Computed values

La2AsTe (#59) was studied in HSE06, where its ΔHf equals -1.88 eV per atom.